Crystal	Case	Theory	Remark	q(EF = E_VBM), a-InGaZnO₄ [e]	Defect charge state with the Fermi level at the conduction band edge of amorphous InGaZnO₄ [e]
V_O + N near the interface of a-Al₂O₃ on a-InGaZnO₄	at a depth of 6.6 Å in amorphous InGaZnO₄ from interface 2	r2SCAN meta-GGA	one site in one model; shallow levels aren't counted; the defect moves or rebonds away from this site; includes a wider rearrangement of the stack; a more oxidized form may be more stable	5	-1